gallium zinc oxide (amorphous, 2 Ga per 1 Zn), O atom (bonded to 2 Ga and 1 Zn; 3.83 Å from the defect) at interstitial H (charge +1; as a hydroxyl; nearest metals Zn at 2.4 Å, Zn at 2.5 Å, Ga at 2.6 Å, Zn at 2.7 Å and Ga at 3.0 Å)
functional: r²SCAN
remark: not checked against measurements; a learned potential made the glass; includes a lasting rearrangement of the glass; without the cell's charged background, about 0.2 eV higher per unit of positive charge; with the core hole its sign may differ
O 1s XPS binding energy shift (initial-state approximation) referenced to the mean of all O sites in the defect-free film: 0.22 eV
defect-induced initial-state shift in the O 1s binding energy of the same atom: 0.37 eV

gallium zinc oxide (amorphous, 1 Ga per 5 Zn), O atom (bonded to 4 Zn; 3.34 Å from the defect) at an O vacancy holding one H (charge -1; as H on metal; the missing O was bonded to 1 Ga and 3 Zn; nearest metals Ga at 1.6 Å, Zn at 1.7 Å, Zn at 2.1 Å, Zn at 2.2 Å and Zn at 3.0 Å)
functional: r²SCAN
remark: not checked against measurements; a learned potential made the glass; it may ionize in a larger cell; metals trap two of the electrons, and in HSE06 such forms are almost never as stable as charge +1; without the cell's charged background, about 0.2 eV higher per unit of positive charge; with the core hole its sign may differ
O 1s XPS binding energy shift (initial-state approximation) referenced to the mean of all O sites in the defect-free film: -0.65 eV
defect-induced initial-state shift in the O 1s binding energy of the same atom: -0.13 eV

amorphous In-Ga oxide (In:Ga = 1:2), O atom (bonded to 1 In and 2 Ga; 3.84 Å from the defect) at an O vacancy holding two H (charge +2; as one H on metal and a hydroxyl; the missing O was bonded to 2 Ga; nearest metals Ga at 1.8 Å, Ga at 2.0 Å, Ga at 2.7 Å, In at 3.3 Å and In at 3.5 Å)
functional: r²SCAN
remark: not checked against measurements; a learned potential made the glass; without the cell's charged background, about 0.2 eV higher per unit of positive charge; with the core hole its sign may differ
O 1s XPS binding energy shift (initial-state approximation) referenced to the mean of all O sites in the defect-free film: -0.17 eV
defect-induced initial-state shift in the O 1s binding energy of the same atom: 0.03 eV

gallium zinc oxide (amorphous, 1 Ga per 2 Zn), O atom (bonded to 2 Ga and 2 Zn; 2.84 Å from the defect) at an O vacancy holding two H (charge 0; as two H on metals; the missing O was bonded to 2 Ga and 1 Zn; nearest metals Zn at 1.7 Å, Ga at 2.3 Å, Ga at 2.3 Å, Zn at 3.4 Å and Ga at 3.4 Å)
functional: r²SCAN
remark: not checked against measurements; a learned potential made the glass; with the core hole its sign may differ
O 1s XPS binding energy shift (initial-state approximation) referenced to the mean of all O sites in the defect-free film: -0.09 eV
defect-induced initial-state shift in the O 1s binding energy of the same atom: 0.00 eV

amorphous In-Ga oxide (In:Ga = 1:5), O atom (bonded to 3 Ga; 2.76 Å from the defect) at an O vacancy (charge 0; the missing O was bonded to 4 Ga; nearest metals Ga at 1.5 Å, Ga at 2.0 Å, Ga at 2.3 Å, Ga at 2.4 Å and Ga at 3.3 Å)
functional: r²SCAN
remark: not checked against measurements; a learned potential made the glass; with the core hole its sign may differ
O 1s XPS binding energy shift (initial-state approximation) referenced to the mean of all O sites in the defect-free film: -0.64 eV
defect-induced initial-state shift in the O 1s binding energy of the same atom: -0.16 eV

indium zinc oxide (amorphous, 1 In per 2 Zn), O atom (bonded to 4 Zn; 3.50 Å from the defect) at an O vacancy with one H 2.4 Å away (charge -1; as H on metal; the missing O was bonded to 2 In and 2 Zn; the metals nearest to the vacant site are In at 1.8 Å, Zn at 2.2 Å, In at 2.4 Å, Zn at 2.4 Å and Zn at 3.5 Å)
functional: r²SCAN
remark: not checked against measurements; a learned potential made the glass; it may ionize in a larger cell; metals trap two of the electrons, and in HSE06 such forms are almost never as stable as charge +1; without the cell's charged background, about 0.2 eV higher per unit of positive charge; with the core hole its sign may differ
O 1s XPS binding energy shift (initial-state approximation) referenced to the mean of all O sites in the defect-free film: 0.04 eV
defect-induced initial-state shift in the O 1s binding energy of the same atom: 0.12 eV

amorphous indium gallium zinc oxide with an atomic ratio of In:Ga:Zn = 4:1:1, O atom (bonded to 3 In and 1 Zn; 3.91 Å from the defect) at an O vacancy with one H 3.5 Å away (charge -1; as H on metal; the missing O was bonded to 2 In and 1 Ga; the metals nearest to the vacant site are In at 1.7 Å, In at 1.8 Å, In at 2.1 Å, In at 3.0 Å and In at 3.6 Å)
functional: r²SCAN
remark: not checked against measurements; a learned potential made the glass; it may ionize in a larger cell; metals trap two of the electrons, and in HSE06 such forms are almost never as stable as charge +1; without the cell's charged background, about 0.2 eV higher per unit of positive charge; with the core hole its sign may differ
O 1s XPS binding energy shift (initial-state approximation) referenced to the mean of all O sites in the defect-free film: 0.03 eV
defect-induced initial-state shift in the O 1s binding energy of the same atom: 0.04 eV

amorphous indium gallium zinc oxide with an atomic ratio of In:Ga:Zn = 1:4:1, O atom (bonded to 3 Ga and 1 Zn; 2.84 Å from the defect) at interstitial H (charge +1; as a hydroxyl; nearest metals Zn at 2.5 Å, Ga at 2.6 Å, In at 2.6 Å, Ga at 2.8 Å and Ga at 2.8 Å)
functional: r²SCAN
remark: not checked against measurements; a learned potential made the glass; includes a lasting rearrangement of the glass; without the cell's charged background, about 0.2 eV higher per unit of positive charge; with the core hole its sign may differ
O 1s XPS binding energy shift (initial-state approximation) referenced to the mean of all O sites in the defect-free film: 0.33 eV
defect-induced initial-state shift in the O 1s binding energy of the same atom: 0.01 eV

gallium zinc oxide (amorphous, 1 Ga per 1 Zn), O atom (bonded to 3 Ga and 1 Zn; to 2 Ga and 1 Zn without the defect; 2.54 Å from the defect) at an O vacancy with one H 2.8 Å away (charge -1; as H on metal; the missing O was bonded to 2 Ga and 1 Zn; the metals nearest to the vacant site are Ga at 1.5 Å, Zn at 1.9 Å, Ga at 2.1 Å, Zn at 3.3 Å and Ga at 3.4 Å)
functional: r²SCAN
remark: not checked against measurements; a learned potential made the glass; metals trap two of the electrons; without the cell's charged background, about 0.2 eV higher per unit of positive charge; with the core hole its sign may differ
O 1s XPS binding energy shift (initial-state approximation) referenced to the mean of all O sites in the defect-free film: -0.18 eV
defect-induced initial-state shift in the O 1s binding energy of the same atom: -0.73 eV

amorphous indium gallium zinc oxide with an atomic ratio of In:Ga:Zn = 3:2:1, O atom (neighbours Ga at 1.84 Å (which has 5 O), Ga at 1.87 Å (5 O), Zn at 1.94 Å (5 O); 2.4 Å from the defect) at interstitial H (charge -1; as H on metal; nearest metals In at 1.8 Å, Ga at 2.5 Å, Zn at 2.7 Å, In at 3.0 Å and Ga at 3.1 Å)
functional: r²SCAN
remark: not checked against measurements; a learned potential made the glass; usually not the lowest form at this charge; without the cell's charged background, about 0.2 eV higher per unit of positive charge; with the core hole its sign may differ
O 1s XPS binding energy shift (initial-state approximation) referenced to the mean of all O sites in the defect-free film: -0.67 eV
defect-induced initial-state shift in the O 1s binding energy of the same atom: -0.84 eV

amorphous In-Zn oxide (In:Zn = 1:3), O atom (bonded to 4 Zn; 3.29 Å from the defect) at an O vacancy holding one H (charge +1; as H on metal; the missing O was bonded to 2 In and 2 Zn; nearest metals Zn at 1.9 Å, Zn at 2.2 Å, In at 2.4 Å, In at 2.4 Å and Zn at 3.1 Å)
functional: r²SCAN
remark: not checked against measurements; a learned potential made the glass; without the cell's charged background, about 0.2 eV higher per unit of positive charge; with the core hole its sign may differ
O 1s XPS binding energy shift (initial-state approximation) referenced to the mean of all O sites in the defect-free film: 0.13 eV
defect-induced initial-state shift in the O 1s binding energy of the same atom: 0.06 eV

amorphous indium gallium zinc oxide with an atomic ratio of In:Ga:Zn = 1:1:4, O atom (bonded to 1 In, 2 Ga and 1 Zn; 2.83 Å from the defect) at an O vacancy holding one H (charge -1; as H on metal; the missing O was bonded to 1 In and 2 Zn; nearest metals Zn at 1.6 Å, Zn at 1.8 Å, In at 1.8 Å, Zn at 2.8 Å and In at 2.9 Å)
functional: r²SCAN
remark: not checked against measurements; a learned potential made the glass; metals trap two of the electrons, and in HSE06 such forms are almost never as stable as charge +1; without the cell's charged background, about 0.2 eV higher per unit of positive charge; with the core hole its sign may differ
O 1s XPS binding energy shift (initial-state approximation) referenced to the mean of all O sites in the defect-free film: 0.29 eV
defect-induced initial-state shift in the O 1s binding energy of the same atom: 0.04 eV

amorphous In-Ga-Zn oxide (In:Ga:Zn = 1:1:2), O atom (bonded to 2 In and 1 Zn; to 3 In without the defect; 2.96 Å from the defect) at interstitial H (charge -1; as H on metal; nearest metals Zn at 1.6 Å, Ga at 1.8 Å, Zn at 2.9 Å, Ga at 3.0 Å and Ga at 3.3 Å)
functional: r²SCAN
remark: not checked against measurements; a learned potential made the glass; usually not the lowest form at this charge; includes a lasting rearrangement of the glass; without the cell's charged background, about 0.2 eV higher per unit of positive charge; with the core hole its sign may differ
O 1s XPS binding energy shift (initial-state approximation) referenced to the mean of all O sites in the defect-free film: -0.94 eV
defect-induced initial-state shift in the O 1s binding energy of the same atom: -0.57 eV

amorphous indium gallium zinc oxide with an atomic ratio of In:Ga:Zn = 2:1:2, O atom (bonded to 2 Ga and 1 Zn; 1.61 Å from the defect) at interstitial H (charge +1; as a hydroxyl; nearest metals Zn at 2.4 Å, Zn at 2.4 Å, In at 2.5 Å, In at 2.6 Å and Ga at 2.7 Å)
functional: r²SCAN
remark: not checked against measurements; a learned potential made the glass; without the cell's charged background, about 0.2 eV higher per unit of positive charge; with the core hole its sign may differ
O 1s XPS binding energy shift (initial-state approximation) referenced to the mean of all O sites in the defect-free film: 0.92 eV
defect-induced initial-state shift in the O 1s binding energy of the same atom: 0.63 eV

amorphous indium gallium zinc oxide with an atomic ratio of In:Ga:Zn = 10:1:1, O atom (bonded to 4 In; 3.95 Å from the defect) at interstitial H (charge -1; as H on metal; nearest metals In at 1.9 Å, In at 2.2 Å, Ga at 2.9 Å, Zn at 2.9 Å and In at 3.1 Å)
functional: r²SCAN
remark: not checked against measurements; a learned potential made the glass; usually not the lowest form at this charge; without the cell's charged background, about 0.2 eV higher per unit of positive charge; with the core hole its sign may differ
O 1s XPS binding energy shift (initial-state approximation) referenced to the mean of all O sites in the defect-free film: 0.20 eV
defect-induced initial-state shift in the O 1s binding energy of the same atom: 0.15 eV

indium gallium oxide (amorphous, 1 In per 1 Ga), O atom (bonded to 1 In and 2 Ga; 2.60 Å from the defect) at an O vacancy with one H 4.3 Å away (charge -1; as H on metal; the missing O was bonded to 1 In and 2 Ga; the metals nearest to the vacant site are Ga at 1.6 Å, Ga at 1.7 Å, In at 1.8 Å, Ga at 2.7 Å and Ga at 4.2 Å)
functional: r²SCAN
remark: not checked against measurements; a learned potential made the glass; metals trap two of the electrons, and in HSE06 such forms are almost never as stable as charge +1; without the cell's charged background, about 0.2 eV higher per unit of positive charge; with the core hole its sign may differ
O 1s XPS binding energy shift (initial-state approximation) referenced to the mean of all O sites in the defect-free film: 0.30 eV
defect-induced initial-state shift in the O 1s binding energy of the same atom: 0.07 eV

amorphous indium gallium zinc oxide with an atomic ratio of In:Ga:Zn = 3:1:2, O atom (bonded to 2 In and 1 Zn; 3.04 Å from the defect) at an O vacancy (charge +2; the missing O was bonded to 2 In, 1 Ga and 1 Zn; nearest metals In at 1.9 Å, Ga at 2.0 Å, In at 2.6 Å, In at 2.9 Å and Zn at 3.2 Å)
functional: r²SCAN
remark: not checked against measurements; a learned potential made the glass; includes a lasting rearrangement of the glass; without the cell's charged background, about 0.2 eV higher per unit of positive charge; with the core hole its sign may differ
O 1s XPS binding energy shift (initial-state approximation) referenced to the mean of all O sites in the defect-free film: -0.32 eV
defect-induced initial-state shift in the O 1s binding energy of the same atom: 0.05 eV

non-crystalline Ga2O3, interstitial H (charge -1)
functional: r²SCAN
remark: not checked against measurements; a learned potential made the glass; without the cell's charged background, about 0.2 eV higher per unit of positive charge; with the core hole its sign may differ; some sites aren't minima in HSE06; some sites include a lasting rearrangement of the glass; most sites probably have a lower form
ΔBE(O 1s) (initial state, with defect minus without for the same atoms, mean over O at r ≤ 4 Å from the defect, 33-site average): -0.16 eV
initial-state O 1s binding energy shift (averaged over O atoms within 4 Å of the defect, relative to the same atoms in the defect-free structure, minimum of 33 sites): -0.49 eV
O 1s core-level shift ΔE_B in the initial-state approximation, averaged over all O within 4 Å of the defect and referenced to those atoms without the defect (highest value among 33 sites): 0.13 eV

amorphous indium gallium zinc oxide with an atomic ratio of In:Ga:Zn = 4:2:3, O atom (bonded to 3 In; 2.72 Å from the defect) at interstitial H (charge -1; as a hydroxyl; nearest metals Zn at 2.4 Å, In at 2.7 Å, In at 2.8 Å, In at 2.8 Å and Ga at 3.4 Å)
functional: r²SCAN
remark: not checked against measurements; a learned potential made the glass; it may ionize in a larger cell; metals trap two of the electrons, and in HSE06 such forms are almost never as stable as charge +1; includes a lasting rearrangement of the glass; without the cell's charged background, about 0.2 eV higher per unit of positive charge; with the core hole its sign may differ
O 1s XPS binding energy shift (initial-state approximation) referenced to the mean of all O sites in the defect-free film: -0.02 eV
defect-induced initial-state shift in the O 1s binding energy of the same atom: 0.03 eV

amorphous indium gallium zinc oxide with an atomic ratio of In:Ga:Zn = 3:1:1, O atom (bonded to 2 In and 2 Zn; 3.25 Å from the defect) at interstitial H (charge +1; as a hydroxyl; nearest metals In at 2.5 Å, Ga at 2.6 Å, Zn at 2.6 Å, In at 2.6 Å and In at 2.7 Å)
functional: r²SCAN
remark: not checked against measurements; a learned potential made the glass; without the cell's charged background, about 0.2 eV higher per unit of positive charge; with the core hole its sign may differ
O 1s XPS binding energy shift (initial-state approximation) referenced to the mean of all O sites in the defect-free film: 0.31 eV
defect-induced initial-state shift in the O 1s binding energy of the same atom: 0.24 eV

amorphous In-Ga-Zn oxide (In:Ga:Zn = 5:1:6), O atom (bonded to 3 In and 1 Zn; 3.25 Å from the defect) at an O vacancy with one H 2.7 Å away (charge -1; as H on metal; the missing O was bonded to 2 In and 2 Zn; the metals nearest to the vacant site are In at 1.7 Å, Zn at 1.9 Å, In at 2.0 Å, Zn at 2.7 Å and Ga at 3.6 Å)
functional: r²SCAN
remark: not checked against measurements; a learned potential made the glass; it may ionize in a larger cell; metals trap two of the electrons, and in HSE06 such forms are almost never as stable as charge +1; without the cell's charged background, about 0.2 eV higher per unit of positive charge; with the core hole its sign may differ
O 1s XPS binding energy shift (initial-state approximation) referenced to the mean of all O sites in the defect-free film: 0.11 eV
defect-induced initial-state shift in the O 1s binding energy of the same atom: -0.25 eV

amorphous indium gallium zinc oxide with an atomic ratio of In:Ga:Zn = 1:3:2, O atom (bonded to 1 In, 1 Ga and 2 Zn; 2.81 Å from the defect) at an O vacancy holding one H (charge +1; as H on metal; the missing O was bonded to 2 Ga and 1 Zn; nearest metals Ga at 1.8 Å, Ga at 1.9 Å, Zn at 2.2 Å, Ga at 2.9 Å and Zn at 3.4 Å)
functional: r²SCAN
remark: not checked against measurements; a learned potential made the glass; without the cell's charged background, about 0.2 eV higher per unit of positive charge; with the core hole its sign may differ
O 1s XPS binding energy shift (initial-state approximation) referenced to the mean of all O sites in the defect-free film: 0.38 eV
defect-induced initial-state shift in the O 1s binding energy of the same atom: 0.26 eV

indium zinc oxide (amorphous, 2 In per 1 Zn), O atom (bonded to 4 Zn; 3.18 Å from the defect) at an O vacancy (charge 0; the missing O was bonded to 3 In and 1 Zn; nearest metals Zn at 1.8 Å, In at 1.8 Å, In at 2.5 Å, In at 2.7 Å and Zn at 3.8 Å)
functional: r²SCAN
remark: not checked against measurements; a learned potential made the glass; with the core hole its sign may differ
O 1s XPS binding energy shift (initial-state approximation) referenced to the mean of all O sites in the defect-free film: 0.30 eV
defect-induced initial-state shift in the O 1s binding energy of the same atom: -0.11 eV

amorphous indium gallium zinc oxide with an atomic ratio of In:Ga:Zn = 1:2:1, O atom (bonded to 1 In and 3 Zn; 3.64 Å from the defect) at interstitial H (charge -1; as H on metal; nearest metals Zn at 1.7 Å, Ga at 1.9 Å, Zn at 2.4 Å, Ga at 2.5 Å and In at 3.4 Å)
functional: r²SCAN
remark: not checked against measurements; a learned potential made the glass; usually not the lowest form at this charge; without the cell's charged background, about 0.2 eV higher per unit of positive charge; with the core hole its sign may differ
O 1s XPS binding energy shift (initial-state approximation) referenced to the mean of all O sites in the defect-free film: -0.45 eV
defect-induced initial-state shift in the O 1s binding energy of the same atom: -0.08 eV